First-principles data

crystal; system; method; remark; result
thermal ALD of RuSi on Ru/Si-terminated CsCl-type RuSi(110) from Ru(EtCp)2, then SiH3N(CH3)2; doses: 10 Pa for 2 s then 100 Pa for 10 s, with 5 s purges; a mean-field microkinetic model on rev-vdW-DF2 (worse than guessing on published processes); "this model missed its lab check; growth from the precursor alone may be false; the model has no sink for the precursor's carbon, so any that stays limits growth; no growth of RuSi, with solid C favoured; that may be false, as this functional puts deposition too far uphill"; "net Ru growth per cycle (400 °C) 0.00 atoms/nm²; net Si growth per cycle (400 °C) 0.00 atoms/nm²"
thermal ALD of Ru on Ru(0001) from Ru(EtCp)(dmpd), then CH3CH2I, then H2; doses: 10 Pa for 2 s then 100 Pa for 10 s then 100 Pa for 10 s, with 5 s purges, dmpd: 2,4-dimethylpentadienyl; a mean-field microkinetic model on rev-vdW-DF2 (worse than guessing on published processes); "this model missed its lab check; the model has no sink for the precursor's carbon, so any that stays limits growth; no growth of Ru, with solid C favoured; that may be false, as this functional puts deposition too far uphill"; "net Ru growth per cycle (300 °C) 0.011 atoms/nm²; net Ru growth per cycle (400 °C) 0.12 atoms/nm²"